Calculated properties

B4 zinc oxide, palladium-on-zinc substitution, net spin 3 μB at charge +1 and 2 μB at charge 0; HISS (remark: such values missed their lab check); emission FWHM at 0 K for electron capture in charge state +1: 0.45 eV
F adatom on Si-terminated Mo3Si(110); optB88-vdW//rev-vdW-DF2 (remark: the same calculation in rev-vdW-DF2 missed its lab check on binding energies); free energy of adsorption with harmonic vibrational contributions at 200 °C and 10 Pa: -4.08 eV; free energy of adsorption with harmonic vibrational contributions at 300 °C and 10 Pa: -3.87 eV; free energy of adsorption with harmonic vibrational contributions at 400 °C and 10 Pa: -3.67 eV
the gas-phase insertion WF6 + SiF2 → W(SiF3)F5; ωB97X-D3(BJ); bond length r(W–F) (reactant 1, reacting bond): 1.84 Å; Mayer bond order of the first reactant's reacting tungsten–fluorine bond: 1.09; Hirshfeld partial charge on the W atom of the first reactant: 0.99 e
CaCu (#11), r2SCAN structure, axes b < a < c; LAK; resistivity scaling figure of merit ρλ (constant-λ approximation, from orientation-averaged σ): 18.2 ×10⁻¹⁶ Ω m²